Simulation summary

With DFT (r2SCAN), we obtain for K2Si2B6O [R-3m] a magnetization M of 0.00 μB per atom.